regular Ge–Si bond in the interfacial region of SiO₂ on Ge(001), 0.2 Å into the amorphous SiO2 from interface 2, at a site bonded to 2 Ge + 1 O + 1 Si
functional: TASK
remark: one site in one model; one charge is only metastable; a lower state of another sort isn't counted; includes a wider rearrangement of the stack; the defect moves or rebonds away from this site; the same calculation in HSE06 missed its lab check
energy of the +1/0 charge transition level above the valence-band maximum of germanium: -0.98 eV

V_Ge near the HfO₂/Ge(001) interface, 1.8 Å into the Ge from interface 1, the upper (001) face of Ge against HfO2, at a site bonded to 4 Ge
functional: r2SCAN
remark: one site in one model; one charge is only metastable; includes a wider rearrangement of the stack; not converged with the cell's size; the same calculation in HSE06 missed its lab check
energy of the +1/0 charge transition level above the valence-band maximum of germanium: 1.48 eV
energy of the 0/-1 charge transition level above the valence-band maximum of germanium: -0.50 eV
energy of the -1/-2 charge transition level above the valence-band maximum of germanium: 0.57 eV
energy of the -2/-3 charge transition level above the valence-band maximum of germanium: 1.67 eV
energy of the -2/-4 charge transition level above the valence-band maximum of germanium: 1.30 eV
energy of the -3/-4 charge transition level above the valence-band maximum of germanium: 0.93 eV